First-principles data

When the silver rhodium sulfide Ag47RhS24 (#38) is calculated with r²SCANh, the density is 6.66 g/cm³. We ran r2SCAN on Zr6Pd16Si7 (Fm-3m) and found that its density is 8.97 g/cm³, its energy above competing phases is 99 meV/atom, its cohesive energy is 5.35 eV/atom and its states at Fermi level is 0.47 per eV per atom. We ran r2SCAN on Bi3Ca2Sr2K3F20 (#38) and found that its density is 4.89 g/cm³ and its cohesive energy is 4.50 eV/atom. We ran r²SCAN+rVV10 on sodium hexachlorozirconate (#136) and found that its density is 2.49 g/cm³ and its cohesive energy is 3.97 eV/atom. As measured, Na2ZrCl6 (P-3m1) has a density of 2.34 g/cm³. When the scandium indium nitride Sc9In2N8 (#166) (spin-paired calculation) is calculated with r²SCAN+rVV10, the density is 5.02 g/cm³, the cohesive energy is 6.24 eV/atom and the states at Fermi level is 0.192 per eV per atom. We ran r²SCAN+rVV10 on the nickel niobium fluoride NiNbF8 (#13) and found that its density is 3.98 g/cm³, its energy above competing phases is 38 meV/atom and its cohesive energy is 4.65 eV/atom. When fluorite-type lanthanum dihydride (#225) is calculated with r2SCAN, the density is 5.15 g/cm³, the cohesive energy is 3.60 eV/atom and the states at Fermi level is 0.304 per eV per atom. Experimentally, it has a density of 5.14 g/cm³ (fcc). When CsMg4Sb2O6F7 (P312) is calculated with r2SCAN, the density is 4.25 g/cm³, the energy above competing phases is 104 meV/atom and the cohesive energy is 4.59 eV/atom. When lanthanum borate (#62) is calculated with r2SCAN, the density is 5.30 g/cm³, the energy above competing phases is -69 meV/atom and the cohesive energy is 7.07 eV/atom. Measurements on LaBO3 (high-temperature monoclinic, P21/m) find a density of 5.12 g/cm³ (X-ray density). We ran SCAN on the magnesium zinc beryllium telluride MgZn2Be2Te5 (#115) and found that its density is 5.03 g/cm³. When PdO2 (Pnnm) is calculated with r²SCAN+rVV10, the density is 7.41 g/cm³, the energy above competing phases is -34 meV/atom and the cohesive energy is 3.89 eV/atom. As measured, PdO2 (rutile, P42/mnm) has a density of 7.44 g/cm³ (powder, pycnometric). When cubic germanium telluride (#225) is calculated with optB86b-vdW, the density is 6.25 g/cm³. In experiments on it, the density is 5.97 g/cm³ (NaCl type, solid at the melting point). We ran r2SCAN on KB5C (P4mm) and found that its density is 2.49 g/cm³, its energy above competing phases is -57 meV/atom and its cohesive energy is 5.83 eV/atom. We ran HSE06 on Sr29La2O32 (I4/mmm) and found that its density is 5.04 g/cm³ and its energy above competing phases is 19 meV/atom. We ran r²SCAN+rVV10 on SnOHF3 (#11) and found that its density is 4.47 g/cm³, its energy above competing phases is 76 meV/atom and its cohesive energy is 4.01 eV/atom. When Zn4Sb2Te3 (#141) is calculated with r²SCAN+rVV10, the density is 5.69 g/cm³, the energy above competing phases is 15 meV/atom and the cohesive energy is 2.56 eV/atom. We ran r²SCAN+rVV10 on BiAs3O6 (#19) and found that its density is 5.66 g/cm³, its energy above competing phases is 52 meV/atom and its cohesive energy is 4.18 eV/atom. We ran r2SCAN on the lead yttrium tantalum oxide Pb2YTaO6 (#15) and found that its density is 8.93 g/cm³ and its cohesive energy is 6.05 eV/atom. When the platinum gallium germanide Pt3Ga3Ge4 (#229) is calculated with r2SCAN, the density is 10.52 g/cm³, the energy above competing phases is 89 meV/atom, the cohesive energy is 4.46 eV/atom and the states at Fermi level is 0.25 per eV per atom. When the rubidium lithium vanadium selenide Rb2LiVSe4 (#70) is calculated with r²SCAN+rVV10, the density is 3.75 g/cm³, the energy above competing phases is -16 meV/atom and the cohesive energy is 3.61 eV/atom. We ran r²SCAN+rVV10 on the holmium erbium tungsten boride HoErWB6 (#55) and found that its density is 10.04 g/cm³, its energy above competing phases is 5 meV/atom and its states at Fermi level is 0.09 per eV per atom. When Zn2Sn3Ta2O13 (P-1) is calculated with r2SCAN, the density is 7.47 g/cm³, the energy above competing phases is 54 meV/atom and the cohesive energy is 5.49 eV/atom. When AcPt4In intermetallic (#216) is calculated with r2SCAN, the density is 15.78 g/cm³, the energy above competing phases is 38 meV/atom, the cohesive energy is 5.62 eV/atom and the states at Fermi level is 0.46 per eV per atom. We ran r²SCAN+U on the calcium vanadium oxide Ca4V2O9 (#2) and found that its density is 2.95 g/cm³ and its energy above competing phases is 49 meV/atom. We ran r2SCAN on ordered HfGe0.5Si1.5 (#5) and found that its density is 8.68 g/cm³, its energy above competing phases is 114 meV/atom, its cohesive energy is 5.56 eV/atom and its states at Fermi level is 0.29 per eV per atom. We ran r2SCAN on the thallium zinc rhodium selenide TlZn2RhSe4 (#166) and found that its density is 6.82 g/cm³, its energy above competing phases is 29 meV/atom and its cohesive energy is 3.22 eV/atom. When YB3C3 (#67) is calculated with r2SCAN, the density is 3.53 g/cm³, the cohesive energy is 6.82 eV/atom and the states at Fermi level is 0.016 per eV per atom. We ran r2SCAN on Nb3HC2O (#164) and found that its density is 6.96 g/cm³, its cohesive energy is 6.62 eV/atom and its states at Fermi level is 0.335 per eV per atom. We ran r2SCAN on Sr23NaB8N24 (#123) and found that its density is 4.18 g/cm³, its energy above competing phases is 27 meV/atom, its cohesive energy is 4.76 eV/atom and its states at Fermi level is 0.09 per eV per atom. When KNa2LaPd6B2 (R3m) is calculated with r2SCAN, the density is 6.58 g/cm³, the energy above competing phases is 42 meV/atom, the cohesive energy is 4.07 eV/atom and the states at Fermi level is 0.25 per eV per atom. We ran r²SCAN+rVV10 on the cesium bismuth indium sulfide Cs2BiInS4 (#13) and found that its density is 5.24 g/cm³, its energy above competing phases is 58 meV/atom and its cohesive energy is 3.40 eV/atom. When the cadmium zinc beryllium selenide CdZn3Be4Se8 (#6) is calculated with r2SCAN, the density is 4.95 g/cm³ and the cohesive energy is 3.40 eV/atom.